Computed values

When hafnium replacing zirconium neighboring chlorine replacing oxygen (Hf(Zr)–Cl(O)) in m-ZrO2 (charge 0, spin 1/2, on the O site with 3 Zr at a mean 2.09 Å, about C1 symmetry, nucleus: Zr with 7 O at 2.06 to 2.29 Å, 5.58 Å from the atom with the most spin) is calculated with PBEsol on HSE06 geometries (remark: hardly checked against measurements for such a metal; the orbital term is left out, and may be large; the isotropic part lacks core polarization), the axial hyperfine parameter b of ⁹¹Zr (defined by A∥ = a + 2b) is 0.44 MHz.
When chromium replacing hafnium (Cr(Hf)) in ordered Hf0.5Zr0.5O2 [Pc, #7] (polar orthorhombic phase, Hf and Zr in alternate (001) planes, charge +1, spin 1/2, about C1 symmetry, nucleus: Zr with 7 O at 2.03 to 2.30 Å, 3.33 Å from the atom with the most spin) is calculated with r2SCAN on HSE06 geometries (remark: hardly checked against measurements for such a metal; may be spin-contaminated; the isotropic part lacks core polarization; in a test radical the isotropic part was over 25% off the all-electron value), the axial hyperfine parameter b of ⁹¹Zr (defined by A∥ = a + 2b) is -1.32 MHz.